| compound | space group | system | theory | remark | result |
|---|---|---|---|---|---|
| C12Cl8N4S2 | C2/m | - | rVV10 | - | lowest optical phonon at the zone centre (negative if imaginary) -79.04 cm⁻¹ |
| Mn3Ga2VO8 | C2/m | - | PBE+U | - | largest spin moment on one atom 4.580 μB |
| La2Mn4RhB4 | Fmmm | - | PBEsol+SOC | - | theoretical band gap 0.00 eV |
| C10H24Cu2N4O8 | P-1 | at 2 GPa | MVS | not the ground state; doubtful | hole mass (harmonic mean over directions) 3.200 m_e |
| LiHfNO | Pmmn | - | PBE0-1/3 | - | theoretical smallest direct gap 4.557 eV |
| Ti2Ni2Au | P4/mbm | - | DFT-PBEsol | - | volume 13.7 Å³/atom |
| V2Fe2PtNi3 | I4mm | using the Mn2Fe2PtNi3 cell parameters | DFT-PBEsol | - | density of states within about 0.2 eV of the Fermi level 0.797 states/eV per atom; spin polarisation near the Fermi level 0.10 %; shear modulus (Hill average) 116.4 GPa; Young's modulus (Hill average) 303.4 GPa; elastic constant C11 325.7 GPa; elastic constant C12 224.3 GPa |
| In4SnC2Se | P-6m2 | - | PET-MAD-S 1.6 (machine-learned potential) | - | volume 19.1 Å³/atom |
| NbMnSe5 | P21/m | - | DFT-PBEsol | not the ground state | theoretical band gap 0.00 eV |
| CdHg2ZnS4 | C2 | - | DFT (r2SCAN) | - | energy relative to the I-42m order -0.998 meV/atom |
| NaNbO3 | Pm-3m | at 2 GPa | WC | doubtful | mean electron mass 0.39 m_e |
| CBr4 | I-42m | - | HSE06+D3 | doubtful | hole mass (harmonic mean over directions) 2.406 m_e |
| TiVO4 | Pmc21 | - | HSEsol | - | net moment 0.17 μB/atom |
| Pd2Ge | P4/nmm | ε_biax = +2.4% in the (001) plane | DFT (r2SCAN) | - | strain normal to the (001) plane -1.960 % |
| La6Mn2InGaS14 | P3 | spin polarization neglected | DFT-PBEsol | doubtful: two programs disagree under PBEsol | energy relative to the ferromagnetic start 414.3 meV per Mn atom |
| C14H4S12 | P-1 | -3% biaxial strain in the (001) plane | DFT (r2SCAN) | - | mean electron mass 2.42 m_e |
| SrRhO6Br | P312 | - | MS2 | - | hole mass (harmonic mean over directions) 2.158 m_e |
| Au3BiTe4 | I4/mmm | - | PET-MAD-S 1.6 (machine-learned potential) | - | lowest optical phonon at the zone centre (negative if imaginary) -29.31 cm⁻¹ |
| Y6ScInN8 | P2/m | -0.8% [100] uniaxial strain | DFT-PBEsol | - | hole mass (harmonic mean over directions) 0.453 m_e; energy relative to the unstrained cell 0.806 meV/atom; uniaxial stress, positive in tension -2.279 GPa |
| Ni2CuSn4 | R-3m | - | PET-OMat-S (machine-learned potential) | - | energy of formation -0.16 eV/atom |
| LiTaRuSi | F-43m | - | PET-OMat-S (machine-learned potential) | - | volume 13.8 Å³/atom |
| YCu2O4 | I41/a | ε_biax = +3% in the (001) plane | DFT (r2SCAN) | - | net moment 0.14 μB/atom |
| Ba2MnZn2As2O2 | I4/mmm | spins antiparallel between neighbouring (110) planes | N12 | - | density of states within about 0.4 eV of the Fermi level 0.281 states/eV per atom; largest spin moment on one atom 3.996 μB |
| ordered Sc2Se1.5Te1.5 | R-3m | ε_biax = -0.75% in the (0001) plane | SevenNet-0+D3(BJ) (machine-learned potential) | - | volume 25.2 Å³/atom |